First-principles data

Compound	Symmetry	Functional	E_f [eV atom⁻¹]	experiment
V3ReC3	I-43m	DFT-r2SCAN	-0.46	-
ZnPSe₂S	P1̄, no. 2	DFT-HSE06	-0.44	-
BaGa₂ZrO₆ (barium gallium zirconium oxide)	P1̄, no. 2	DFT-r2SCAN	-2.81	-
Cu₃In₂Sn intermetallic	P6/mmm, no. 191	DFT-r2SCAN	0.01	-
Au₂Ti₄C₂N	P3̄m1, no. 164	DFT-r2SCAN	-1.03	-
NiN₂O₆	P2₁/c, no. 14	r²SCAN+U+rVV10	-0.59	NiN2O6 (phase not stated): formation enthalpy = -428 kJ/mol
Ba2NdTaO6	C2/m	DFT-r2SCAN	-3.37	-
Sc₆RbN₃S₄	P3̄m1, no. 164	DFT-r2SCAN	-1.99	-